r2SCAN run on amorphous InGaZnO4 (cooled at 270 K/ps), In atom (neighbours O at 2.05, 2.13, 2.14, 2.15 and 2.27 Å; nearest metal Ga at 2.99 Å; 3.97 Å from the defect) at an O vacancy holding one H (charge 0; as H on metal; the missing O was bonded to 2 In and 1 Zn; nearest metals In at 1.8 Å, In at 2.0 Å, In at 2.6 Å, Ga at 3.2 Å and Ga at 3.3 Å) (remark: not checked against measurements; a learned potential made the glass; this method's Ga and In couplings were 30 to 70% too small in two measured radicals; the isotropic part lacks core polarization; this form is never the stable one in HSE06) finished: A_iso(¹¹⁵In) = 497 MHz, ¹¹⁵In hyperfine interaction along the principal axis of weakest coupling = 463 MHz, principal hyperfine parameter A_ii of ¹¹⁵In (second largest in magnitude) = 465 MHz, ¹¹⁵In hyperfine interaction along the principal axis of strongest coupling = 564 MHz